Calculated properties

Mo2PtReTe8 (P2/m) by rev-vdW-DF2 → mean atomic volume 25.5 Å³/atom
Sc2FeVO6 (R3), -1.6% biaxial strain in the (0001) plane by DFT-PBEsol (remark: doubtful) → mean density of states in a window of roughly ±0.2 eV centred on E_F 0.371 states/eV per atom, DOS spin polarization near E_F -100 %, highest spin moment of any atom 3.418 μB, energy difference ΔE with respect to the unstrained lattice 6.104 meV atom⁻¹, half-trace of the in-plane stress tensor (compression negative) -5.916 GPa